formula	symmetry	system	method	remark	result	experiment
NiIr	Pm-3m	at a pressure of 1.5 GPa	r2SCAN	-	volume 12.3 Å³/atom	-
cubic lanthanum cobalt oxide	Pm-3m	-	PBEsol	doubtful	largest spin moment on one atom 1.243 μB	-
MnBO3	R-3c	-	PW91	-	magnetic moment 0.80 μB/atom	-
hexagonal close-packed iridium	-	-	GFN1-xTB (tight binding)	-	bulk modulus 208 GPa	Ir (fcc, Fm-3m): bulk modulus = 373 GPa (298 K, from elastic constants)